Calculations on gas-phase ligand exchange between ScBr3 and SiF4 to form ScBr2F and SiBrF3 with ωB97X-D3(BJ) yield a transition-state entropy at 298 K and 1 bar (relative to the separated reactants, singlet path) of -160.0 J/(mol K) and a zero-point contribution to the transition-state enthalpy (relative to the separated reactants, singlet path) of 1.7 kJ/mol.
With ωB97X-D3(BJ), we obtain for the gas-phase ligand exchange Co(EtCp)2 + AlH3 → CoH(EtCp) + AlH2(EtCp) a transition-state entropy at 298 K and 1 bar (relative to the separated reactants, doublet path, step 2 of 2) of -161.0 J/(mol K) and a zero-point contribution to the transition-state enthalpy (relative to the separated reactants, doublet path, step 2 of 2) of 11.6 kJ/mol.
With ωB97X-D3(BJ), we obtain for gas-phase ligand exchange between HfCl4 and In(CH3)3 to form Hf(CH3)Cl3 and In(CH3)2Cl a transition-state entropy at 298 K and 1 bar (relative to the separated reactants, singlet path, step 2 of 2) of -188.6 J/(mol K) and a zero-point contribution to the transition-state enthalpy (relative to the separated reactants, singlet path, step 2 of 2) of 5.7 kJ/mol.
Calculations on the gas-phase ligand exchange Ti(CH3)2Cp2 + AlH3 → TiH(CH3)2Cp + AlH2Cp with ωB97X-D3(BJ) yield a transition-state entropy at 298 K and 1 bar (relative to the separated reactants, singlet path, step 2 of 2) of -153.3 J/(mol K) and a zero-point contribution to the transition-state enthalpy (relative to the separated reactants, singlet path, step 2 of 2) of 7.2 kJ/mol.
Calculations on the gas-phase reaction CoCp(CO)2 + Si(OCH3)(OSiH3)3 → Co(CH3O)(CO)2 + Si(OSiH3)3(cyclo[CHCHCHCHCH]) (second reactant: a molecular model of a methoxy group; surface modeled: silica) with ωB97X-D3(BJ) yield a transition-state entropy at 298 K and 1 bar (relative to the separated reactants, triplet path, step 2 of 2) of -214.3 J/(mol K) and a zero-point contribution to the transition-state enthalpy (relative to the separated reactants, triplet path, step 2 of 2) of -4.0 kJ/mol.